Computed values

With r2SCAN, we obtain for NbTi5C6 in P-3m1 (+3% uniaxial strain along [0001], other dimensions held) (remark: without LO-TO splitting) a highest Γ-point phonon frequency of 707 cm^-1.